RPBE ΔSCF on r2SCAN+rVV10 geometries predicts that a surface W atom (bonded to 10 W, and to Cl of the adsorbate; level with the adsorbate-free surface's top heavy atom; one of 9 alike) beside reacted WOCl4 (split into ClOW (on W) and 3 × Cl (on W)) on pristine W(110) (coverage 0.88 × 10¹⁴ cm⁻²) (remark: its lab check passed, but had no case like this; other products may be lower) has a W 4f7/2 core-level binding energy (CLBE, Fermi-level reference, aligned to one measured peak) of 31.22 eV and a W 4f7/2 chemical shift referenced to the substrate's own W 4f7/2 line of -0.18 eV.